clean W(110), (cyclopentadienyl)tris(dimethylamido)hafnium adsorbed on a full inhibitor layer of thiophene (bound by thiophene → C4H4S*; 2.7 per nm²), less one molecule per cell,, 1.48 nm² periodic slab, gas held at 10 Pa | transition-state theory on optB88-vdW//r2SCAN+rVV10 (remark: not checked against measurements; its electronic state is in doubt; with estimated vibrations) | log10 of the fractional coverage of physisorbed or chemisorbed intact molecules in equilibrium with the gas at 250 °C, not counting reactions: -5.1
a-SiO$_2$ (4.1 OH/nm²), (benzene)(1,3-cyclohexadiene)ruthenium adsorbed, 1.45 nm² periodic slab, gas held at 10 Pa | transition-state theory on r2SCAN+rVV10 (remark: not checked against measurements; one patch of a glass that a learned potential made; the slab has a lower form) | log10 of the fractional coverage of physisorbed or chemisorbed intact molecules in equilibrium with the gas at 250 °C, not counting reactions: -4.6
amorphous Si$_3$N$_4$ with 4.3×10¹⁴ cm⁻² NH$_2$ and 4.3×10¹⁴ cm⁻² NH, isopropanol adsorbed, 1.16 nm² periodic slab, gas held at 10 Pa | transition-state theory on ωB97M-V//r2SCAN+rVV10 (remark: not checked against measurements; one patch of a glass that a learned potential made; the slab has a lower form) | log10 of the fractional coverage of physisorbed or chemisorbed intact molecules in equilibrium with the gas at 250 °C, not counting reactions: -4.9
clean Ru(0001), tetrakis(dimethylamido)hafnium adsorbed on a full inhibitor layer of benzotriazole (bound by benzotriazole → C6H5N3*; 1.9 per nm²), 1.57 nm² periodic slab, gas held at 10 Pa | transition-state theory on optB88-vdW//r2SCAN+rVV10 (remark: not checked against measurements; with estimated vibrations) | log10 of the fractional coverage of physisorbed or chemisorbed intact molecules in equilibrium with the gas at 250 °C, not counting reactions: -6.2